| Formula | System | Theory | Remark | Result |
|---|---|---|---|---|
| amorphous InGaZnO4 of low density (5.24 g/cm³) | O atom (bonded to 2 In and 2 Zn at 1.92 to 2.17 Å), defect-free, quenched sample 6 | HSE06 on r2SCAN geometries | such values missed their lab check; a learned potential made the glass | quadrupole coupling C_Q of ¹⁷O 3.47 MHz |
| amorphous oxide with a metal composition of In:Ga:Zn = 1:1:2 | O atom (bonded to 2 In and 1 Zn; 2.77 Å from the defect) at interstitial H (charge +1; as a hydroxyl; nearest metals In at 2.5 Å, Zn at 2.5 Å, In at 2.7 Å, In at 2.7 Å and Zn at 2.7 Å) | r²SCAN | such values missed their lab check; a learned potential made the glass | quadrupole coupling C_Q of ¹⁷O 6.04 MHz; field-gradient asymmetry η 0.44 |
| a-Ga2O3 | O atom (bonded to 3 Ga at 1.88 to 1.90 Å) (the 2nd highest in coupling of 3 such), quenched structure 1, no defects | HSE06 on r2SCAN geometries | such values missed their lab check; a learned potential made the glass | quadrupole coupling C_Q of ¹⁷O 6.16 MHz |
| amorphous oxide with a metal composition of In:Ga:Zn = 2:1:1 | O atom (bonded to 2 In and 2 Zn; 2.94 Å from the defect) at an O vacancy holding two H (charge +2; as one H on metal and a hydroxyl; the missing O was bonded to 2 In and 2 Zn; nearest metals Zn at 1.9 Å, In at 2.2 Å, In at 2.2 Å, Zn at 2.6 Å and Zn at 3.5 Å) | r²SCAN | such values missed their lab check; a learned potential made the glass | quadrupole coupling C_Q of ¹⁷O -2.23 MHz; field-gradient asymmetry η 0.69 |
| amorphous indium gallium oxide with an atomic In:Ga ratio of 2:1 | O atom (bonded to 1 In and 2 Ga at 1.83 to 2.16 Å), quenched structure 2, no defects | r²SCAN | such values missed their lab check; a learned potential made the glass | quadrupole coupling C_Q of ¹⁷O 3.30 MHz; field-gradient asymmetry η 0.82 |
| amorphous oxide with a metal composition of In:Ga:Zn = 2:1:2 | O atom (bonded to 2 In and 1 Ga; 2.72 Å from the defect) at interstitial H (charge -1; as H on metal; nearest metals In at 1.9 Å, In at 2.0 Å, Zn at 3.1 Å, Zn at 3.2 Å and In at 3.3 Å) | LAK on r2SCAN geometries | such values missed their lab check; a learned potential made the glass; the structure isn't a minimum in HSE06; usually not the lowest form at this charge | quadrupole coupling C_Q of ¹⁷O 5.48 MHz |
| amorphous oxide with a metal composition of In:Ga:Zn = 3:1:2 | O atom (neighbours Zn at 1.90 Å (which has 4 O), In at 2.11 Å (4 O), In at 2.17 Å (6 O), In at 2.29 Å (5 O); 2.57 Å from the defect) at an O vacancy holding two H (charge 0; as two H on metals; the missing O was bonded to 2 In and 1 Ga; nearest metals Ga at 1.8 Å, In at 2.1 Å, In at 2.4 Å, Ga at 3.4 Å and Zn at 3.5 Å) | LAK on r2SCAN geometries | such values missed their lab check; a learned potential made the glass | quadrupole coupling C_Q of ¹⁷O 1.50 MHz; field-gradient asymmetry η 0.56 |
| amorphous Ga-Zn oxide (Ga:Zn = 2:1) | O atom (bonded to 2 Ga and 1 Zn; 2.64 Å from the defect) at interstitial H (charge +1; as a hydroxyl; nearest metals Ga at 2.4 Å, Zn at 2.5 Å, Ga at 2.7 Å, Ga at 2.8 Å and Zn at 2.8 Å) | r²SCAN | such values missed their lab check; a learned potential made the glass | quadrupole coupling C_Q of ¹⁷O 5.51 MHz; field-gradient asymmetry η 0.60 |
| amorphous oxide with a metal composition of In:Ga:Zn = 1:3:2 | O atom (bonded to 1 Ga and 2 Zn; 2.73 Å from the defect) at interstitial H (charge -1; as a hydroxyl; nearest metals Zn at 2.3 Å, Ga at 2.4 Å, Ga at 2.4 Å, In at 2.8 Å and In at 3.2 Å) | r²SCAN | such values missed their lab check; a learned potential made the glass; metals trap two of the electrons, and in HSE06 such forms are almost never as stable as charge +1; includes a lasting rearrangement of the glass | quadrupole coupling C_Q of ¹⁷O 4.42 MHz; field-gradient asymmetry η 0.74 |
| amorphous gallium zinc oxide with an atomic Ga:Zn ratio of 5:1 | O atom (bonded to 3 Ga; 3.67 Å from the defect) at an O vacancy holding one H (charge +1; as H on metal; the missing O was bonded to 3 Ga; nearest metals Ga at 2.0 Å, Ga at 2.4 Å, Ga at 2.5 Å, Ga at 3.1 Å and Zn at 3.5 Å) | r²SCAN | such values missed their lab check; a learned potential made the glass | quadrupole coupling C_Q of ¹⁷O 4.99 MHz; field-gradient asymmetry η 0.43 |
| amorphous indium zinc oxide with an atomic In:Zn ratio of 1:1 | O atom (bonded to 3 In; to 3 In and 1 Zn without the defect; 2.42 Å from the defect) at an O vacancy (charge +2; the missing O was bonded to 4 In; nearest metals In at 2.1 Å, In at 2.3 Å, In at 2.3 Å, In at 2.6 Å and Zn at 3.0 Å) | r²SCAN | such values missed their lab check; a learned potential made the glass | quadrupole coupling C_Q of ¹⁷O 4.29 MHz; field-gradient asymmetry η 0.20 |
| amorphous oxide with a metal composition of In:Ga:Zn = 4:1:1 | O atom (bonded to 3 In and 1 Zn at 1.95 to 2.24 Å), quenched structure 3, no defects | r2SCAN with semicore states | such values missed their lab check; a learned potential made the glass | quadrupole coupling C_Q of ¹⁷O 1.74 MHz |
| amorphous oxide with a metal composition of In:Ga:Zn = 1:4:1 | O atom (bonded to 3 Ga; 2.99 Å from the defect) at an O vacancy holding two H (charge +2; as one H on metal and a hydroxyl; the missing O was bonded to 3 Ga; nearest metals Ga at 1.8 Å, Ga at 2.4 Å, Ga at 2.8 Å, Ga at 2.9 Å and Ga at 3.1 Å) | LAK on r2SCAN geometries | such values missed their lab check; a learned potential made the glass | quadrupole coupling C_Q of ¹⁷O 5.34 MHz |
| amorphous oxide with a metal composition of In:Ga:Zn = 10:1:1 | O atom (bonded to 3 In; 3.95 Å from the defect) at interstitial H (charge -1; as a hydroxyl; nearest metals Zn at 2.3 Å, Ga at 2.4 Å, In at 2.6 Å, In at 2.6 Å and In at 2.9 Å) | r²SCAN | such values missed their lab check; a learned potential made the glass; it may ionize in a larger cell; metals trap two of the electrons, and in HSE06 such forms are almost never as stable as charge +1; includes a lasting rearrangement of the glass | quadrupole coupling C_Q of ¹⁷O 5.12 MHz; field-gradient asymmetry η 0.36 |
| amorphous In-Ga-Zn oxide (In:Ga:Zn = 1:3:6) | O atom (bonded to 1 Ga and 2 Zn; to 1 Ga and 3 Zn without the defect; 3.01 Å from the defect) at interstitial H (charge -1; as a hydroxyl; nearest metals Zn at 2.5 Å, Zn at 2.6 Å, In at 2.7 Å, Ga at 3.0 Å and Zn at 3.0 Å) | HSE06 on r2SCAN geometries | such values missed their lab check; a learned potential made the glass; it may ionize in a larger cell; metals trap two of the electrons, and in HSE06 such forms are almost never as stable as charge +1; includes a lasting rearrangement of the glass | quadrupole coupling C_Q of ¹⁷O 4.33 MHz |
| amorphous indium zinc oxide with an atomic In:Zn ratio of 1:3 | O atom (bonded to 2 In and 2 Zn; 3.15 Å from the defect) at interstitial H (charge -1; as H on metal; nearest metals Zn at 1.7 Å, Zn at 1.7 Å, In at 2.6 Å, Zn at 2.8 Å and Zn at 3.0 Å) | LAK on r2SCAN geometries | such values missed their lab check; a learned potential made the glass; usually not the lowest form at this charge; includes a lasting rearrangement of the glass | quadrupole coupling C_Q of ¹⁷O 1.51 MHz |
| amorphous In-Ga-Zn oxide (In:Ga:Zn = 2:1:3) | O atom (bonded to 1 In and 3 Zn; to 1 In, 1 Ga and 2 Zn without the defect; 1.92 Å from the defect) at an O vacancy holding two H (charge +2; as one H on metal and a hydroxyl; the missing O was bonded to 1 In and 3 Zn; nearest metals Zn at 1.7 Å, Zn at 2.2 Å, Zn at 2.2 Å, In at 2.5 Å and Zn at 3.0 Å) | LAK on r2SCAN geometries | such values missed their lab check; a learned potential made the glass | quadrupole coupling C_Q of ¹⁷O 1.59 MHz |
| amorphous oxide with a metal composition of In:Ga:Zn = 3:2:1 | O atom (bonded to 2 In and 1 Ga; 2.65 Å from the defect) at interstitial H (charge +1; as a hydroxyl; nearest metals In at 2.4 Å, In at 2.6 Å, Ga at 2.6 Å, Ga at 2.6 Å and Zn at 2.7 Å) | HSE06 on r2SCAN geometries | such values missed their lab check; a learned potential made the glass | quadrupole coupling C_Q of ¹⁷O 5.71 MHz |
| a-In2O3 | O atom (bonded to 4 In; 3.06 Å from the defect) at interstitial H (charge +1; as a hydroxyl; nearest metals In at 2.5 Å, In at 2.6 Å, In at 2.7 Å, In at 2.8 Å and In at 3.0 Å) | HSE06 on r2SCAN geometries | such values missed their lab check; a learned potential made the glass | quadrupole coupling C_Q of ¹⁷O 4.12 MHz |
| amorphous oxide with a metal composition of In:Ga:Zn = 1:2:1 | O atom (bonded to 2 Ga and 1 Zn; 2.74 Å from the defect) at an O vacancy (charge +2; the missing O was bonded to 2 In and 1 Ga; nearest metals Ga at 2.0 Å, In at 2.0 Å, In at 2.9 Å, In at 3.4 Å and Ga at 3.5 Å) | HSE06 on r2SCAN geometries | such values missed their lab check; a learned potential made the glass; includes a lasting rearrangement of the glass | quadrupole coupling C_Q of ¹⁷O 4.80 MHz |
| amorphous In-Ga oxide (In:Ga = 1:1) | O atom (bonded to 2 In and 1 Ga at 1.80 to 2.13 Å), defect-free, quenched sample 4 | r2SCAN with semicore states | such values missed their lab check; a learned potential made the glass | quadrupole coupling C_Q of ¹⁷O 5.54 MHz |
| amorphous In-Ga-Zn oxide (In:Ga:Zn = 4:2:3) | O atom (bonded to 3 In and 1 Zn; 2.67 Å from the defect) at an O vacancy holding one H (charge -1; as H on metal; the missing O was bonded to 1 In, 1 Ga and 2 Zn; nearest metals In at 1.4 Å, In at 2.1 Å, In at 2.1 Å, Zn at 3.0 Å and Ga at 3.4 Å) | LAK on r2SCAN geometries | such values missed their lab check; a learned potential made the glass; metals trap two of the electrons, and in HSE06 such forms are almost never as stable as charge +1 | quadrupole coupling C_Q of ¹⁷O 2.92 MHz |